Simulation summary

* the reaction CH3N(CH)CHCH(O)N(CH3)CH3* → CH3N(C)CHCH(O)N(CH3)CH3* + H* on Co(0001): optB88-vdW//rev-vdW-DF2 (remark: not checked against measurements) Δ<sub>r</sub>E for separately adsorbed species -0.17 eV
* hexagonal cadmium(II) selenide, germanium replacing cadmium, under the most favourable growth conditions for the dopant, Δμ_Ge = 0 eV and Δμ_Cd = -0.97 eV relative to the elemental phases: r2SCAN+rVV10 with HSE06 band edges (remark: not checked against measurements) E<sub>form</sub> at the VBM (q = +2) -1.00 eV, formation energy for E<sub>F</sub> in the middle of the band gap 0.59 eV
* a free-standing (110) film of 6 cation layers cut from tetragonal (P42/nmc) HfO2, indexed on a 3.6 × 3.6 × 5.2 Å cell, with 4 H2O taken up on each face per 26 Å² cell: HSE06 on r2SCAN+rVV10 geometries (remark: not checked against measurements; some molecules are loosely bound and turn easily; the bare film was held to its symmetry; sensitive to the arrangement of H) ionisation potential shift relative to the clean slab (measured from the bulk valence band maximum, averaged over the two faces) -1.69 eV
* Au adatom on the Al-terminated (001) surface of P21/m AuAl, ideal bulk cut, most stable termination, unit cell with β = 92°: DFT-r2SCAN (remark: not checked against measurements; its lowest form is Al vacancy plus Al adatom plus Au adatom; a lower path may exist; this ideal face wouldn't be stable in equilibrium) Vineyard attempt frequency across [010] 0.36 THz, size of the imaginary frequency along the reaction coordinate at the transition state, jump across [010] 0.9 THz
* aqueous cleavage of the Sb-O bond of Sb(OH)2-OSb(OH)2 (a cluster model of the native oxide of a III-V compound of Sb) by HF, with 3 extra explicit water molecules and 1 M etchant, via an associative route other than the lowest route identified: r2SCAN-D4/SMD//B3LYP-D4 (remark: this method missed its lab check; rough, as a constrained structure stands in for a saddle) Gibbs energy of activation at 25 °C taken as the largest increase from the reactants or any preceding minimum 36.1 kJ mol⁻¹
* reaction Ru(EtCp)(dmpd)* → Ru(CH3C(CH)CHC(CH2)CH3)(EtCp)* + H* on Ru(0001) precovered with 5.0 O per nm², 1.59 nm² cell, dmpd: 2,4-dimethylpentadienyl: rev-vdW-DF2 (remark: this method missed its lab check on clean surfaces' barriers; any barrier to entering the layer is left out) transition-state energy relative to the gas-phase reactant -0.95 eV
* 12.5% Si-substituted polar orthorhombic ZrO<sub>2</sub> (Pca21) with layer-by-layer dopant filling of adjacent cation planes normal to a, fully relaxed (zero stress), Zr<sub>28</sub>Si<sub>4</sub>O<sub>64</sub> supercell, single ferroelectric domain, Voigt axes 1 ∥ long lattice vector and 3 ∥ P counted from fluorite: DFT-HSE06 (remark: not checked against measurements) stiffness matrix element C44 83 GPa, stiffness matrix element C55 58 GPa, stiffness matrix element C66 102 GPa
* SiMe2(NMe2)2 adsorbed on β-Si3N4(0001) with 6.0 NH2 and 6.0 NH per nm², intact molecule, surface coverage 0.67 nm^-2: r2SCAN+rVV10 (remark: not checked against measurements) energy of adsorption, negative when adsorption is favorable -0.61 eV